tetragonal Al4PSbAs2 [I-4] | PBE+D3(BJ) (remark: doubtful: it includes the strain energy of another functional's geometry) | alloy formation enthalpy from the I-42m parent compounds Al4PAs3 and Al4PSb3: 17.61 meV/atom
tetragonal Ga2AlP3(100) [I-4m2], thickness t = 7.7 Å | DFT-PBE | E_vac − E_CBM: 4.23 eV
tetragonal ZrTi2N3 [I4/mmm] | DFT-PBE | mean density of states in a window of roughly ±0.2 eV centred on EF: 0.380 states/eV per atom
trigonal InGaAlP3 [P3m1] | DFT-PBE | average volume per atom: 22.6 A^3/atom
ScS, film, in (001) orientation,, about 8 Å thick, with yttrium in place of the outermost scandium | DFT (LDA) (remark: doubtful) | mean density of states in a window of roughly ±0.2 eV centred on EF: 0.322 states/eV per atom
trigonal W2SSe3 [P3m1], As_Se center (site 2 of 3), on 1 of 12 sublattice sites | rev-vdW-DF2 | lattice constant a: 3.281 Å | length of lattice vector c: 12.74 Å | avg. dopant–NN distance (3 neighbors): 2.562 Å | atomic volume change ΔΩ/Ω0: -0.652 %
AuAg [R-3m], Zn substituting for Au, 12.5% Zn | DFT (LDA) | mean density of states in a window of roughly ±0.4 eV centred on EF: 0.307 states/eV per atom
zinc-blende MgSe(110), thickness t = 4.2 Å | rSCAN | ionisation energy: 6.76 eV
orthorhombic Ga4SeS3 [Imm2], neutral v_Se center, supercell of 32 atoms | PBE+D3(BJ) | average nearest-neighbor outward relaxation at the defect site: -0.131 Å | maximum displacement of a host atom from its unrelaxed position: 0.415 Å
Hf2Ta2TiSe10 [P3m1], neutral Se vacancy (site 4 of 10), 45-atom cell, from the pure elements | PBE+D3(BJ) | energy of formation: 3.44 eV
orthorhombic FeCoB2 [Pmc21] | DFT-PBEsol | net magnetic moment μ: 0.26 Bohr magnetons per atom
orthorhombic ScNbB2(100) [Pmn21], thickness t = 7.9 Å | DFT-r2SCAN | surface energy per unit area: 2.54 J/m^2